* Pd12In3Sb (P4/mmm, #123), neutral point defect V_In (site 2 of 2), 32-atom cell: OFR2 DOS near E_F (about ±0.4 eV) 0.751 states/eV per atom
* Zr6Se3S (Amm2, #38): DFT (r2SCAN) ρ 6.249 g/cm^3, mean nearest-neighbor separation 2.717 angstrom, cell length a 5.102 angstrom, b-axis length 5.105 angstrom, lattice parameter c 16.66 angstrom, average distance d_avg from Se to the 5 nearest atoms 2.758 angstrom
* (110)-oriented Mg2SSe surface (I-42d, #122), 8.2 Å film: DFT (r2SCAN) ionization energy 6.48 eV
* (001)-oriented La3GeS2 surface (Immm, #71), 12.5 Å film: DFT (LDA) (remark: doubtful: it includes the strain energy of another functional's geometry) surface energy γ 0.98 J m-2